Relaxed structures from a DFT study of an ordered alloy with Y on 1 of 4 Al sites in AlN (P63mc); wurtzite structure, neutral Al3YN4 cell of symmetry P3m1, Y fills whole (0001) planes, in tension along [0001]

They can include metastable forms, forms that only their symmetry keeps from distorting, and reference structures, such as a clean host or a free molecule. Many lattices were held, and may come from another functional.

The crystal with its guest (Al3YN4), relaxed in r2SCAN with its tensile strain held at 1% and its other strains free:
{"group": "P3m1", "cell": {"a": 3.202, "c": 10.635}, "sites": [["Al", "1a", 0, 0, 0.5017], ["Al", "1b", "1/3", "2/3", 0.2671], ["Al", "1b", "1/3", "2/3", 0.7368], ["N", "1a", 0, 0, 0.2012], ["N", "1a", 0, 0, 0.6778], ["N", "1b", "1/3", "2/3", 0.443], ["N", "1b", "1/3", "2/3", 0.912], ["Y", "1c", "2/3", "1/3", 0.0143]]}

The crystal with its guest (Al3YN4), relaxed in r2SCAN with its tensile strain held at 2.5% and its other strains free:
{"group": "P3m1", "cell": {"a": 3.194, "c": 10.793}, "sites": [["Al", "1a", 0, 0, 0.2678], ["Al", "1a", 0, 0, 0.7372], ["Al", "1c", "2/3", "1/3", 0.5023], ["N", "1a", 0, 0, 0.4427], ["N", "1a", 0, 0, 0.9112], ["N", "1c", "2/3", "1/3", 0.2017], ["N", "1c", "2/3", "1/3", 0.6773], ["Y", "1b", "1/3", "2/3", 0.0138]]}

The crystal with its guest (Al3YN4), relaxed in r2SCAN with its tensile strain held at 5% and its other strains free:
{"group": "P3m1", "cell": {"a": 3.183, "c": 11.056}, "sites": [["Al", "1a", 0, 0, 0.2687], ["Al", "1a", 0, 0, 0.7374], ["Al", "1c", "2/3", "1/3", 0.5029], ["N", "1a", 0, 0, 0.4425], ["N", "1a", 0, 0, 0.91], ["N", "1c", "2/3", "1/3", 0.2032], ["N", "1c", "2/3", "1/3", 0.6767], ["Y", "1b", "1/3", "2/3", 0.0126]]}

The crystal with its guest (Al3YN4), relaxed in r2SCAN with its tensile strain held at 7.5% and its other strains free:
{"group": "P3m1", "cell": {"a": 3.174, "c": 11.319}, "sites": [["Al", "1a", 0, 0, 0.2698], ["Al", "1a", 0, 0, 0.7369], ["Al", "1c", "2/3", "1/3", 0.5032], ["N", "1a", 0, 0, 0.4428], ["N", "1a", 0, 0, 0.9088], ["N", "1c", "2/3", "1/3", 0.2053], ["N", "1c", "2/3", "1/3", 0.6763], ["Y", "1b", "1/3", "2/3", 0.0108]]}

The crystal with its guest (Al3YN4), relaxed in r2SCAN with its tensile strain held at 10% and its other strains free:
{"group": "P3m1", "cell": {"a": 3.17, "c": 11.582}, "sites": [["Al", "1a", 0, 0, 0.5031], ["Al", "1b", "1/3", "2/3", 0.271], ["Al", "1b", "1/3", "2/3", 0.7357], ["N", "1a", 0, 0, 0.2088], ["N", "1a", 0, 0, 0.6761], ["N", "1b", "1/3", "2/3", 0.4441], ["N", "1b", "1/3", "2/3", 0.9073], ["Y", "1c", "2/3", "1/3", 0.0079]]}

The crystal with its guest (Al3YN4), relaxed in r2SCAN with its tensile strain held at 12.5% and its other strains free:
{"group": "P3m1", "cell": {"a": 3.166, "c": 11.846}, "sites": [["Al", "1a", 0, 0, 0.2723], ["Al", "1a", 0, 0, 0.7338], ["Al", "1c", "2/3", "1/3", 0.5029], ["N", "1a", 0, 0, 0.4458], ["N", "1a", 0, 0, 0.9055], ["N", "1c", "2/3", "1/3", 0.2133], ["N", "1c", "2/3", "1/3", 0.6762], ["Y", "1b", "1/3", "2/3", 0.0041]]}

The crystal with its guest (Al3YN4), relaxed in r2SCAN with its tensile strain held at 15% and its other strains free:
{"group": "P3m1", "cell": {"a": 3.171, "c": 12.109}, "sites": [["Al", "1a", 0, 0, 0.2752], ["Al", "1a", 0, 0, 0.7299], ["Al", "1c", "2/3", "1/3", 0.5027], ["N", "1a", 0, 0, 0.4492], ["N", "1a", 0, 0, 0.9019], ["N", "1c", "2/3", "1/3", 0.2218], ["N", "1c", "2/3", "1/3", 0.6761], ["Y", "1b", "1/3", "2/3", 0.9971]]}

The crystal with its guest (Al3YN4), relaxed in r2SCAN with its tensile strain held at 17.5% and its other strains free:
{"group": "P3m1", "cell": {"a": 3.18, "c": 12.372}, "sites": [["Al", "1a", 0, 0, 0.503], ["Al", "1b", "1/3", "2/3", 0.2818], ["Al", "1b", "1/3", "2/3", 0.7235], ["N", "1a", 0, 0, 0.236], ["N", "1a", 0, 0, 0.6747], ["N", "1b", "1/3", "2/3", 0.4546], ["N", "1b", "1/3", "2/3", 0.8947], ["Y", "1c", "2/3", "1/3", 0.9857]]}

The crystal with its guest (Al3YN4), relaxed in r2SCAN with its tensile strain held at 16.25% and its other strains free:
{"group": "P3m1", "cell": {"a": 3.174, "c": 12.24}, "sites": [["Al", "1a", 0, 0, 0.5026], ["Al", "1b", "1/3", "2/3", 0.2773], ["Al", "1b", "1/3", "2/3", 0.7272], ["N", "1a", 0, 0, 0.2275], ["N", "1a", 0, 0, 0.6759], ["N", "1b", "1/3", "2/3", 0.4514], ["N", "1b", "1/3", "2/3", 0.8994], ["Y", "1c", "2/3", "1/3", 0.9926]]}

The crystal with its guest (Al3YN4), relaxed in r2SCAN with its tensile strain held at 13.85% and its other strains free:
{"group": "P3m1", "cell": {"a": 3.169, "c": 11.988}, "sites": [["Al", "1a", 0, 0, 0.2738], ["Al", "1a", 0, 0, 0.7316], ["Al", "1c", "2/3", "1/3", 0.5028], ["N", "1a", 0, 0, 0.4475], ["N", "1a", 0, 0, 0.9037], ["N", "1c", "2/3", "1/3", 0.2179], ["N", "1c", "2/3", "1/3", 0.6762], ["Y", "1b", "1/3", "2/3", 0.0005]]}

The crystal with its guest (Al3YN4), relaxed in PBEsol with its tensile strain held at 1% and its other strains free:
{"group": "P3m1", "cell": {"a": 3.2, "c": 10.62}, "sites": [["Al", "1a", 0, 0, 0.266], ["Al", "1a", 0, 0, 0.7376], ["Al", "1c", "2/3", "1/3", 0.5014], ["N", "1a", 0, 0, 0.4426], ["N", "1a", 0, 0, 0.9136], ["N", "1c", "2/3", "1/3", 0.1994], ["N", "1c", "2/3", "1/3", 0.6783], ["Y", "1b", "1/3", "2/3", 0.0152]]}

The crystal with its guest (Al3YN4), relaxed in PBEsol with its tensile strain held at 2.5% and its other strains free:
{"group": "P3m1", "cell": {"a": 3.192, "c": 10.778}, "sites": [["Al", "1a", 0, 0, 0.2666], ["Al", "1a", 0, 0, 0.738], ["Al", "1c", "2/3", "1/3", 0.5021], ["N", "1a", 0, 0, 0.4422], ["N", "1a", 0, 0, 0.9128], ["N", "1c", "2/3", "1/3", 0.1998], ["N", "1c", "2/3", "1/3", 0.6778], ["Y", "1b", "1/3", "2/3", 0.0147]]}

The crystal with its guest (Al3YN4), relaxed in PBEsol with its tensile strain held at 5% and its other strains free:
{"group": "P3m1", "cell": {"a": 3.18, "c": 11.041}, "sites": [["Al", "1a", 0, 0, 0.2676], ["Al", "1a", 0, 0, 0.7383], ["Al", "1c", "2/3", "1/3", 0.5028], ["N", "1a", 0, 0, 0.4419], ["N", "1a", 0, 0, 0.9115], ["N", "1c", "2/3", "1/3", 0.201], ["N", "1c", "2/3", "1/3", 0.6772], ["Y", "1b", "1/3", "2/3", 0.0136]]}

The crystal with its guest (Al3YN4), relaxed in PBEsol with its tensile strain held at 7.5% and its other strains free:
{"group": "P3m1", "cell": {"a": 3.171, "c": 11.304}, "sites": [["Al", "1a", 0, 0, 0.5032], ["Al", "1b", "1/3", "2/3", 0.2687], ["Al", "1b", "1/3", "2/3", 0.7378], ["N", "1a", 0, 0, 0.2032], ["N", "1a", 0, 0, 0.6767], ["N", "1b", "1/3", "2/3", 0.4423], ["N", "1b", "1/3", "2/3", 0.9102], ["Y", "1c", "2/3", "1/3", 0.0119]]}

The crystal with its guest (Al3YN4), relaxed in PBEsol with its tensile strain held at 10% and its other strains free:
{"group": "P3m1", "cell": {"a": 3.166, "c": 11.567}, "sites": [["Al", "1a", 0, 0, 0.2698], ["Al", "1a", 0, 0, 0.7368], ["Al", "1c", "2/3", "1/3", 0.5032], ["N", "1a", 0, 0, 0.4433], ["N", "1a", 0, 0, 0.9087], ["N", "1c", "2/3", "1/3", 0.2064], ["N", "1c", "2/3", "1/3", 0.6765], ["Y", "1b", "1/3", "2/3", 0.0092]]}

The crystal with its guest (Al3YN4), relaxed in PBEsol with its tensile strain held at 12.5% and its other strains free:
{"group": "P3m1", "cell": {"a": 3.163, "c": 11.83}, "sites": [["Al", "1a", 0, 0, 0.2711], ["Al", "1a", 0, 0, 0.7349], ["Al", "1c", "2/3", "1/3", 0.503], ["N", "1a", 0, 0, 0.445], ["N", "1a", 0, 0, 0.9071], ["N", "1c", "2/3", "1/3", 0.2108], ["N", "1c", "2/3", "1/3", 0.6766], ["Y", "1b", "1/3", "2/3", 0.0056]]}

The crystal with its guest (Al3YN4), relaxed in PBEsol with its tensile strain held at 15% and its other strains free:
{"group": "P3m1", "cell": {"a": 3.167, "c": 12.093}, "sites": [["Al", "1a", 0, 0, 0.5027], ["Al", "1b", "1/3", "2/3", 0.2739], ["Al", "1b", "1/3", "2/3", 0.7312], ["N", "1a", 0, 0, 0.219], ["N", "1a", 0, 0, 0.6764], ["N", "1b", "1/3", "2/3", 0.4482], ["N", "1b", "1/3", "2/3", 0.9036], ["Y", "1c", "2/3", "1/3", 0.9989]]}

The crystal with its guest (Al3YN4), relaxed in PBEsol with its tensile strain held at 17.5% and its other strains free:
{"group": "P3m1", "cell": {"a": 3.177, "c": 12.356}, "sites": [["Al", "1a", 0, 0, 0.2804], ["Al", "1a", 0, 0, 0.7248], ["Al", "1c", "2/3", "1/3", 0.5029], ["N", "1a", 0, 0, 0.4535], ["N", "1a", 0, 0, 0.8965], ["N", "1c", "2/3", "1/3", 0.2334], ["N", "1c", "2/3", "1/3", 0.675], ["Y", "1b", "1/3", "2/3", 0.9875]]}

The crystal with its guest (Al3YN4), relaxed in PBEsol with its tensile strain held at 16.25% and its other strains free:
{"group": "P3m1", "cell": {"a": 3.171, "c": 12.224}, "sites": [["Al", "1a", 0, 0, 0.2758], ["Al", "1a", 0, 0, 0.7287], ["Al", "1c", "2/3", "1/3", 0.5026], ["N", "1a", 0, 0, 0.4503], ["N", "1a", 0, 0, 0.9013], ["N", "1c", "2/3", "1/3", 0.2244], ["N", "1c", "2/3", "1/3", 0.6763], ["Y", "1b", "1/3", "2/3", 0.9946]]}

The crystal with its guest (Al3YN4), relaxed in PBEsol with its tensile strain held at 14.08% and its other strains free:
{"group": "P3m1", "cell": {"a": 3.166, "c": 11.996}, "sites": [["Al", "1a", 0, 0, 0.2728], ["Al", "1a", 0, 0, 0.7326], ["Al", "1c", "2/3", "1/3", 0.5028], ["N", "1a", 0, 0, 0.4468], ["N", "1a", 0, 0, 0.9051], ["N", "1c", "2/3", "1/3", 0.2159], ["N", "1c", "2/3", "1/3", 0.6764], ["Y", "1b", "1/3", "2/3", 0.0016]]}

The crystal with its guest (Al3YN4), relaxed in RPBE with its tensile strain held at 1% and its other strains free:
{"group": "P3m1", "cell": {"a": 3.245, "c": 10.757}, "sites": [["Al", "1a", 0, 0, 0.2669], ["Al", "1a", 0, 0, 0.737], ["Al", "1c", "2/3", "1/3", 0.5016], ["N", "1a", 0, 0, 0.4432], ["N", "1a", 0, 0, 0.9127], ["N", "1c", "2/3", "1/3", 0.2011], ["N", "1c", "2/3", "1/3", 0.6781], ["Y", "1b", "1/3", "2/3", 0.0134]]}

The crystal with its guest (Al3YN4), relaxed in RPBE with its tensile strain held at 2.5% and its other strains free:
{"group": "P3m1", "cell": {"a": 3.237, "c": 10.916}, "sites": [["Al", "1a", 0, 0, 0.2676], ["Al", "1a", 0, 0, 0.7373], ["Al", "1c", "2/3", "1/3", 0.5022], ["N", "1a", 0, 0, 0.4429], ["N", "1a", 0, 0, 0.9119], ["N", "1c", "2/3", "1/3", 0.2017], ["N", "1c", "2/3", "1/3", 0.6777], ["Y", "1b", "1/3", "2/3", 0.0128]]}

The crystal with its guest (Al3YN4), relaxed in RPBE with its tensile strain held at 5% and its other strains free:
{"group": "P3m1", "cell": {"a": 3.227, "c": 11.183}, "sites": [["Al", "1a", 0, 0, 0.2686], ["Al", "1a", 0, 0, 0.7373], ["Al", "1c", "2/3", "1/3", 0.5028], ["N", "1a", 0, 0, 0.4429], ["N", "1a", 0, 0, 0.9105], ["N", "1c", "2/3", "1/3", 0.2034], ["N", "1c", "2/3", "1/3", 0.6771], ["Y", "1b", "1/3", "2/3", 0.0114]]}

The crystal with its guest (Al3YN4), relaxed in RPBE with its tensile strain held at 7.5% and its other strains free:
{"group": "P3m1", "cell": {"a": 3.219, "c": 11.449}, "sites": [["Al", "1a", 0, 0, 0.2698], ["Al", "1a", 0, 0, 0.7365], ["Al", "1c", "2/3", "1/3", 0.503], ["N", "1a", 0, 0, 0.4436], ["N", "1a", 0, 0, 0.9091], ["N", "1c", "2/3", "1/3", 0.2061], ["N", "1c", "2/3", "1/3", 0.6767], ["Y", "1b", "1/3", "2/3", 0.0092]]}

The crystal with its guest (Al3YN4), relaxed in RPBE with its tensile strain held at 10% and its other strains free:
{"group": "P3m1", "cell": {"a": 3.215, "c": 11.715}, "sites": [["Al", "1a", 0, 0, 0.5029], ["Al", "1b", "1/3", "2/3", 0.2711], ["Al", "1b", "1/3", "2/3", 0.735], ["N", "1a", 0, 0, 0.2101], ["N", "1a", 0, 0, 0.6766], ["N", "1b", "1/3", "2/3", 0.4449], ["N", "1b", "1/3", "2/3", 0.9075], ["Y", "1c", "2/3", "1/3", 0.006]]}

The crystal with its guest (Al3YN4), relaxed in RPBE with its tensile strain held at 15% and its other strains free:
{"group": "P3m1", "cell": {"a": 3.218, "c": 12.248}, "sites": [["Al", "1a", 0, 0, 0.2763], ["Al", "1a", 0, 0, 0.7281], ["Al", "1c", "2/3", "1/3", 0.5023], ["N", "1a", 0, 0, 0.4509], ["N", "1a", 0, 0, 0.9011], ["N", "1c", "2/3", "1/3", 0.2254], ["N", "1c", "2/3", "1/3", 0.6761], ["Y", "1b", "1/3", "2/3", 0.9937]]}

The crystal with its guest (Al3YN4), relaxed in RPBE with its tensile strain held at 13.2% and its other strains free:
{"group": "P3m1", "cell": {"a": 3.215, "c": 12.056}, "sites": [["Al", "1a", 0, 0, 0.2736], ["Al", "1a", 0, 0, 0.7313], ["Al", "1c", "2/3", "1/3", 0.5025], ["N", "1a", 0, 0, 0.4481], ["N", "1a", 0, 0, 0.9042], ["N", "1c", "2/3", "1/3", 0.2185], ["N", "1c", "2/3", "1/3", 0.6765], ["Y", "1b", "1/3", "2/3", 0.9993]]}

The crystal with its guest (Al3YN4), relaxed in RPBE with its tensile strain held at 12.5% and its other strains free:
{"group": "P3m1", "cell": {"a": 3.214, "c": 11.981}, "sites": [["Al", "1a", 0, 0, 0.273], ["Al", "1a", 0, 0, 0.7323], ["Al", "1c", "2/3", "1/3", 0.5027], ["N", "1a", 0, 0, 0.4472], ["N", "1a", 0, 0, 0.905], ["N", "1c", "2/3", "1/3", 0.2163], ["N", "1c", "2/3", "1/3", 0.6766], ["Y", "1b", "1/3", "2/3", 0.0009]]}
